Calculated properties

With r2SCAN with spin-orbit coupling, we obtain for orthorhombic ordered In<sub>0.2</sub>Al<sub>0.8</sub>Sb (Imm2) a spin splitting at the conduction edge in r2SCAN of 5 meV and a valley splitting of the valence edge in r2SCAN of 0.000 meV.